Calculated properties

Q: What does HSE give for the (110) facet of Mn2FeGa in Fm-3m, No. 225 (6.1 Å film) (remark: doubtful: it includes the strain energy of another functional's geometry)?
A: The surface energy is 1.3 J/m2.

Task: estimate the GGA-PBEsol result for a neutral Hf-on-Cr antisite in Hf4Cr2CN5 in P-3m1 (48-atom cell).
Answer: density of states within about 0.4 eV of the Fermi level 0.290 states/eV per atom, spin polarisation near the Fermi level -9.29 %, net spin moment of the cell 14.05 μB and largest spin moment on one atom 2.008 μB

Task: estimate the SG4 result for Zr-site Ta in CrB-type ZrAl (1 in 12).
Answer: density of states within about 0.4 eV of the Fermi level 0.719 states/eV per atom

Task: estimate the HSE result for CaCuIn4 in P21/m, No. 11.
Answer: density of states within about 0.4 eV of the Fermi level 0.254 states/eV per atom

Q: What does mBEEF give for a neutral vanadium antisite on the Cr site in V5Cr in Cmmm, No. 65 (24-atom cell, Cr-rich) (remark: doubtful: it includes the strain energy of another functional's geometry)?
A: The formation energy is -0.2 eV.

Task: estimate the r2SCAN+rVV10 result for WCo2Pt in I-4m2, No. 119.
Answer: density of states within about 0.2 eV of the Fermi level 0.540 states/eV per atom, mean Fermi velocity 3.144 10⁵ m/s, spin polarisation near the Fermi level 19.26 % and largest spin moment on one atom 1.661 μB

Task: estimate the GGA-PBEsol result for a neutral Mo antisite on the Ag site in a sheet of Ag2MoBr6 (36-atom cell, from the pure elements).
Answer: formation energy -0.2 eV

Q: What does PET-OMAD-S (machine-learned potential) give for the (010) surface of RbLiCdS2 in C2/m (8.4 Å film)?
A: The surface energy is 0.4 J/m2.

Q: What does PET-MAD-S 1.6 (machine-learned potential) give for Ge-site Ga (site 6 of 7) in Ge7S2Se2Te3 in Cm, No. 8 (1 in 28)?
A: The substitution energy is -0.3 eV.

Task: estimate the SevenNet-l3i5+D3(BJ) (machine-learned potential) result for KGaH in C2/m, No. 12.
Answer: volume 21 Å³/atom

Q: What does GGA-PBEsol give for Ca2Zn2SiGe in P-6m2, No. 187?
A: The bulk modulus is 57 GPa.

Task: estimate the GGA-PBEsol result for PtCuAl4 in C2/m.
Answer: density of states within about 0.4 eV of the Fermi level 0.342 states/eV per atom, shear modulus (Hill average) 48.40 GPa, Young's modulus (Hill average) 127.8 GPa, Poisson's ratio (Hill average) 0.320, longitudinal speed of sound in a polycrystal 5.442 km/s and transverse speed of sound in a polycrystal 2.799 km/s

Q: What does HISS give for the (001) facet of Pd3CuZn in Cmcm, No. 63 (8.1 Å film)?
A: The calculated band gap is 0.0 eV.

Task: estimate the GGA-PBEsol result for Nb2AlCo5 in C222, No. 21.
Answer: formation energy -0.2 eV/atom

Q: What does GGA-PBEsol give for Ru-site Pd in TiTa3RuCo7 in R3m, No. 160 (1 in 4)?
A: The substitution energy is 0.3 eV.

Q: What does MACE-MPA-0 (machine-learned potential) give for Cu2ZnGa2S5 in Cm, No. 8?
A: The volume is 19 Å³/atom.

Task: estimate the PBEsol+SOC result for KSmPdO3 in C2/m.
Answer: largest spin moment on one atom 4.993 μB and largest orbital moment on one atom, in size 2.006 μB

Q: What does r²SCAN give for a neutral H interstitial in YCo4Ga8 in I4/mmm (26-atom cell, from the pure elements)?
A: The formation energy is 0.2 eV.

Q: What does r²SCAN give for a film with its surfaces parallel to the (110) planes of Sc5NiAg4 (about 9 Å thick (on the ordered crystal's own axes), with Cu for the outermost Ag)?
A: The work function is 3.3 eV.

Task: estimate the r²SCAN result for Cu substituting for Ru (4-fold site) in Y3Ru3Ga8 in C2/m (1 in 6).
Answer: density of states within about 0.4 eV of the Fermi level 0.479 states/eV per atom

Q: What does HSE give for the neutral O vacancy (site 5 of 6) in a sheet of HBiSe2O6 (30-atom cell) (remark: doubtful)?
A: The electron affinity is 2.2 eV.

Q: What does GGA-PBEsol give for AuAg4In in P3m1, No. 156?
A: The bulk modulus is 108 GPa.

Task: estimate the SevenNet-l3i5 (machine-learned potential) result for Mn6AlGa2B6 in C2/m, No. 12.
Answer: formation energy -0.4 eV/atom

Q: What does rev-vdW-DF2 give for a freestanding sheet of TiCl2 (titanium(II) chloride) in Fmm2, No. 42 (4 layers)?
A: The cleavage energy is 0.3 J/m2.